DFT results

When melt-quenched amorphous zirconium-nickel-tantalum-phosphorus (77 at.% Zr, 9 at.% Ni, 6 at.% Ta and 8 at.% P) is calculated with r²SCAN (remark: a learned potential made the glass; this method failed its lab check), the κ_total(600 K) is 9.88 W/(m·K).
When melt-quenched amorphous nickel-tungsten (66 at.% Ni and 34 at.% W) is calculated with r²SCAN (remark: a learned potential made the glass; some cells are partly ordered; this method failed its lab check), the κ_total(600 K) is 11.7 W/(m·K).